compound & symmetry & case & observed & method & remark & result \\
\hline
In$_7$Te & Fm$\bar{3}$m & +1.5% axial strain in the [110] direction & - & MACE-MPA-0 (machine-learned potential) & - & elastic strain energy 0.206 meV/atom; uniaxial normal stress (compression negative) 0.146 GPa \\
GaMo$_4$Te$_4$Se$_4$ & F$\bar{4}$3m & -0.75% (001) biaxial strain & - & PBEsol & - & volumetric mass density 7.213 g/cm³; mean nearest-neighbour (NN) spacing 2.497 Å; minimum distance from Te to its nearest neighbors 2.533 Å; maximum distance from Te to its first-shell neighbors 2.533 Å; strain perpendicular to the (001) plane 0.752 % \\
CBr$_4$ & I$\bar{4}$2m & P = 3 GPa & - & HISS+SOC & - & theoretical VBM–CBM gap 4.2 eV \\
CsCN & Pmmn & - & - & HSE06 & - & cell volume per atom 32 Å3/atom \\
Co2Si & P63/mmc & - & Co2Si (Co2Si type, orthorhombic, Pnma): formation enthalpy = -27.6 kcal/mol, or -0.399 eV/atom & PET-OMat-S (machine-learned potential) & - & formation energy -0.4 eV/atom \\
CaO & - & -3.6% (110) biaxial strain, out-of-plane dimension fixed & unstrained CaO (NaCl structure, Fm-3m): smallest direct gap = 6.88 eV (2 K, at X) & HLE17 & - & theoretical smallest valence-to-conduction band gap at the same k-point 4.786 eV \\
Sn$_2$LaKO$_6$ & I$\bar{4}$2m & +2% (001) biaxial strain & - & PBEsol & - & elastic strain energy 8.183 meV/atom; mean in-plane stress σ$_∥$ (positive = tensile) 5.057 GPa \\
Ga4Al2As3Bi3 & P3m1 & +1.8% shear strain between [11-20] and [0001] & - & SevenNet-0 (machine-learned potential) & - & elastic strain energy 0.428 meV/atom; τ$_{shear}$ 0.270 GPa \\
B$_4$BiAsSb$_2$ & Amm2 & - & - & r²SCAN & - & volumetric mass density 6.720 g/cm³; mean nearest-neighbour (NN) spacing 2.185 Å; cell length a 3.679 Å; unit cell dimension b 7.368 Å; c lattice constant 10.40 Å; mean bond length between the Bi site and its 4 nearest neighbours 2.315 Å \\
BiLu & Pm$\bar{3}$m & - & - & PBEsol & - & formation energy -0.5 eV/atom \\
Tl2NbO3F & I4mm & -1.5% uniaxial strain along [100] & - & SCAN+rVV10 & doubtful & conduction-band effective mass 0.48 mₑ \\
FeMnRb$_2$C$_6$N$_6$ & Fm$\bar{3}$m & - & - & PBEsol & - & C44 4.19 GPa; max. atomic spin moment m$_s$ 0.801 Bohr magnetons; ν$_{VRH}$ 0.361 \\
TaNi$_2$YO$_6$ & R3 & using the ScNi$_2$TaO$_6$ cell parameters & - & PBEsol & - & C33 241.2 GPa; C44 73.05 GPa; max. atomic spin moment m$_s$ 1.321 Bohr magnetons; ν$_{VRH}$ 0.372; polycrystalline longitudinal sound velocity 6.046 km/s; speed of sound (shear waves, polycrystal) 2.726 km/s \\
Zn$_4$Hg$_3$S$_3$Te$_4$ & R3m & - & - & r²SCAN & - & formation energy -0.4 eV/atom \\
AgSbTe2 & Amm2 & - & - & LDA & doubtful: it includes the strain energy of another functional's geometry & energy relative to the Cmmm phase -13.17 meV/atom \\
In2Ga2Bi2AsSb & C2 & - & - & r²SCAN+rVV10 & - & mean density of states in a window of roughly ±0.2 eV centred on E$_F$ 0.036 states/eV per atom \\
Al$_4$CdSbAs$_3$Se & Pm & +2.25% (100) biaxial strain & - & PBEsol & - & hole conductivity effective mass (directional harmonic mean) 0.230 mₑ; elastic strain energy 9.763 meV/atom; mean in-plane stress σ$_∥$ (positive = tensile) 2.756 GPa \\
ordered CdSi$_{0.5}$Ge$_{0.5}$O$_3$ & R$\bar{3}$ & R$\bar{3}$ site ordering, fraction of unlike pairs = 0% & - & PBEsol & - & energy relative to the R3 ordering 11.17 meV/atom \\
Nb2MoSe4Te2 & P3m1 & - & - & r²SCAN+rVV10 & - & volumetric mass density 6.480 g/cm³; mean nearest-neighbour (NN) spacing 2.646 Å; cell length a 3.493 Å; c lattice constant 20.69 Å; mean bond length between the Nb site and its 6 nearest neighbours 2.613 Å \\
InZn$_5$Sc$_6$ & Cmmm & using the Sc$_6$Zn$_5$Al cell parameters & - & PBEsol & - & mean density of states in a window of roughly ±0.4 eV centred on E$_F$ 0.800 states/eV per atom \\
Pb2CdSnTe4 & Cccm & +0.8% uniaxial strain along [100] & - & r²SCAN & - & cell length a 9.089 Å; unit cell dimension b 12.76 Å; c lattice constant 8.984 Å; volumetric mass density 7.371 g/cm³; mean nearest-neighbour (NN) spacing 3.142 Å; minimum distance from Sn to its nearest neighbors 3.149 Å \\
C$_{22}$H$_{10}$Cl$_4$N$_2$ & P$\bar{1}$ & P = 3 GPa & - & BEEF-vdW & - & conduction-band effective mass 1.75 mₑ \\
V5RuFe4 & P4/mmm & - & - & SevenNet-l3i5 (machine-learned potential) & - & formation energy -0.2 eV/atom \\
ordered Sb$_2$S$_{0.5}$Se$_{2.5}$ & C2/m & -2.4% (001) biaxial strain & - & r²SCAN & - & cell length a 17.95 Å; unit cell dimension b 3.953 Å; c lattice constant 8.140 Å; volumetric mass density 5.366 g/cm³; mean nearest-neighbour (NN) spacing 2.662 Å; minimum distance from Se to its nearest neighbors 2.569 Å \\